First-principles data

Crystal & Space group & System & Functional & Remark & Result & measured \\
\hline
Fe$_4$Co$_5$ intermetallic & I4/mmm & - & r2SCAN+rVV10 & - & heat of formation -0.14 eV per atom & - \\
Sb$_3$Te$_2$S$_2$(20-1) surface & C2/m & - & r2SCAN+rVV10 & - & workfunction 4.24 eV & - \\
Si$_2$Se & Pmmn & - & HSE & - & calculated smallest direct gap 0.20 eV & - \\
PbGe2I6 & R-3m & interstitial Si & the study of a defect in DD-RSH-CAM (with r2SCAN+rVV10's lattice and size correction) & - & donor ionisation energy E$_C$ − E$_D$ calculated with DD-RSH-CAM 1.16 eV; deepest defect level from the nearest band edge (DD-RSH-CAM) 1.16 eV & - \\
HfPtGe & Pnma & (112) surface & r²SCAN & - & γ$_{surf}$ 1.70 J m-2 & - \\
gold scandium titanium sulfide (Au$_8$Sc$_7$TiS$_{16}$) & R-3m & - & r2SCANh & - & total magnetic moment per atom 0.00 Bohr magnetons per atom & - \\
zirconium aluminum carbide (Zr$_3$Al$_3$C$_5$) & P6$_3$/mmc & - & GGA-PBEsol & - & modulus of rigidity 161 GPa; elastic modulus 382 GPa & shear modulus = 157 GPa (ceramic), Young's modulus = 374 GPa (ceramic) \\
Ag$_2$Al$_2$Te$_3$S & C2 & - & HSE & - & calculated VBM–CBM gap 2.13 eV & - \\
titanium vanadium oxide (TiV$_2$O$_4$) & Fd-3m & - & r2SCAN+rVV10 & - & ρ$_{calc}$ 4.71 g/cm³; decomposition energy ΔE$_d$ (compound minus competing phases) 19 meV per atom; energy of cohesion 6.55 eV per atom & - \\
CdI2-type magnesium diiodide & P-3m1 & - & HSE & - & calculated smallest direct gap 4.74 eV & - \\
nickel indium silicide (Ni$_6$InSi) & P4/mmm & - & r²SCAN & - & γ (most stable face and termination) 1.00 J m-2; electron work function for the energetically most favorable surface orientation and termination 4.19 eV & - \\
Th3P4-type Th$_3$As$_4$ & - & - & r2SCAN+rVV10 & - & ρ$_{calc}$ 9.47 g/cm³; decomposition energy ΔE$_d$ (compound minus competing phases) -120 meV per atom; energy of cohesion 6.04 eV per atom & - \\
CaZr$_2$Ir$_2$ intermetallic & P4/mbm & - & r²SCAN & - & modulus of rigidity 39 GPa; elastic modulus 107 GPa & - \\
Al$_5$As$_3$S$_3$ & Pmm2 & - & r2SCAN+rVV10 & - & modulus of rigidity 30 GPa; elastic modulus 75 GPa & - \\
lanthanum magnesium niobium oxide (La$_2$MgNbO$_6$) & P2$_1$/c & interstitial nitrogen atom & r²SCAN & with one O atom pushed out of its site, with the framework broken & E$_b$ of one added N atom 0.34 eV & - \\
Ti2Be3Zn & P63/mmc & (11-21) surface & r²SCAN & - & γ$_{surf}$ 2.45 J m-2 & - \\